DFT results

RuCo2Ni2Si10 in R-3m by SevenNet-0 (machine-learned potential) -> shear modulus (Hill average) 18.20 GPa, Young's modulus (Hill average) 52.71 GPa, elastic constant C11 187.6 GPa, elastic constant C12 149.6 GPa, elastic constant C13 158.8 GPa, elastic constant C33 217.9 GPa
Li2AgP in P63/mmc by MACE-MPA-0 (machine-learned potential) -> elastic constant C44 19.65 GPa, Poisson's ratio (Hill average) 0.301, longitudinal speed of sound in a polycrystal 4.619 km/s, transverse speed of sound in a polycrystal 2.463 km/s, elastic Debye temperature 326.3 K
Mg5S4Se in Imm2 by TPSS -> calculated smallest direct gap 3.183 eV
tetragonal Fe2Pt3Ni3 in P4mm, uniaxial strain ∥ [001]: +2%, transverse dimensions constant by AM05 -> magnetic moment 1.15 μB per atom
WSe3 in P4/nmm by DFT (PBEsol) -> elastic constant C11 71.90 GPa, elastic constant C12 48.46 GPa, elastic constant C13 6.15 GPa, elastic constant C33 11.12 GPa, elastic constant C44 -1.88 GPa
trigonal Ga3P2As in P3m1 by MACE-MPA-0 (machine-learned potential) -> elastic constant C44 37.26 GPa, Poisson's ratio (Hill average) 0.274, Vickers hardness (empirical estimate) 6.232 GPa, longitudinal speed of sound in a polycrystal 5.488 km/s, transverse speed of sound in a polycrystal 3.062 km/s, elastic Debye temperature 363.6 K
tetragonal Sn3ZnO4 in P4mm by DFT-LDA -> hole mass (harmonic mean over directions) 0.906 m_e
monoclinic LaScSi2O7 in C2, -2% equibiaxial strain in (001) by DFT (PBE) -> volume 12.8 Å³ per atom
hexagonal SiGe in P6_3mc, -3% equibiaxial strain in (0001) by PBE0 -> calculated smallest direct gap 1.933 eV
cubic AgS in F-43m by PET-OMat-S (machine-learned potential) -> formation energy 0.14 eV per atom
trigonal AuGaO2 in P3m1, constrained to the AgGaO2 lattice by DFT (PBE) -> mean distance to the nearest neighbour 1.966 Å, mean distance from the Au site to its 4 nearest neighbours 2.365 Å
3R-WS2 in R3m by PBE0@PBE -> calculated smallest direct gap 3.090 eV; vs measured: smallest direct gap = 2.06 eV (3R, 77 K, A exciton transition energy, exciton binding not added)
monoclinic TaVS5 in Pm, P = 7.5 GPa by CHGNet 0.3.0 (machine-learned potential) (remark: doubtful: it relaxed to a cell whose proportions differ from the given one's by over 8%) -> volume 19.3 Å³ per atom
WMoO6 in Fm-3m, +1.2% biaxial strain in the (001) plane by DFT (PBEsol) -> volume 13.9 Å³ per atom
SrMg2SnH8 in P-3m1 by DFT-LDA -> hole mass (harmonic mean over directions) 0.555 m_e
matlockite-type BaFI in P4/nmm, -2.25% uniaxial strain along [110] by DFT (PBE) -> electron effective mass 0.55 electron masses